Computed values

| crystal | symmetry | case | method | remark | substitution energy [eV] |
|---|---|---|---|---|---|
| 2H-tantalum disulfide | - | Sb_{S}, 1 in 16 | optB86b-vdW | doubtful: it includes the strain energy of another functional's geometry | 2.45 |
| Ti2NiB2 | P4/mbm | Cu_{Ni}, 1 in 8 | mBEEF | doubtful: it includes the strain energy of another functional's geometry | 0.93 |
| PdAu7 | Fm-3m | Cd_{Pd}, 1 in 4 | HSE06 | - | -0.07 |
| Hf2GaC | P63/mmc | Zn_{Ga}, 1 in 8 | MACE-MPA-0 (machine-learned potential) | - | 0.58 |
| hexagonal gadolinium indate | - | N_{O} (site 4 of 4), 1 in 18 | PBEsol | doubtful | 5.40 |
| stannite Cu2CdSiTe4 | - | Se_{Te}, 1 in 16 | r2SCAN+SOC | doubtful: it includes the strain energy of another functional's geometry | -0.37 |
| Ti3Se4 | P63/m | Ag_{Ti}, 1 in 12 | PET-OMat-S (machine-learned potential) | - | 2.81 |
| Hf2PdCu2 | P4/mbm | Ni substituting for Pd, 1 in 6 | optB86b-vdW | doubtful: it includes the strain energy of another functional's geometry | 0.96 |
| ordered Ta0.5Nb0.5P | C2 | Zr_{Ta} (site 2 of 2), 1 in 9 | PBEsol | - | -0.39 |
| NbO | Pm-3m | Sc substituting for Nb, 1 in 12 | r2SCAN+rVV10 | - | -1.64 |
| CrIr3 | Pm-3m | Si substituting for Cr, 1 in 8 | r2SCAN+rVV10 | doubtful: it includes the strain energy of another functional's geometry | 0.32 |
| In5GaAs3Sb3 | Pmm2 | Sn substituting for In (site 5 of 5), 1 in 10 | r²SCAN | - | 1.00 |
| Hf2Ta2WC5 | R-3m | vanadium on the W site, 1 in 4 | SevenNet-l3i5 (machine-learned potential) | - | -1.55 |
| Ba4Ag2Ga | R-3m | Cd substituting for Ag, 1 in 8 | r2SCAN+SOC | doubtful: it includes the strain energy of another functional's geometry | -0.18 |
| HfSn4SSe9 | - | As_{Se} (site 2 of 9) in a sheet, 1 in 18 | AM05 | doubtful: it includes the strain energy of another functional's geometry | 2.09 |
| Mn2Ni9Sb | P4/mmm | Sn_{Sb}, 1 in 4 | BEEF-vdW | doubtful: it includes the strain energy of another functional's geometry | -0.04 |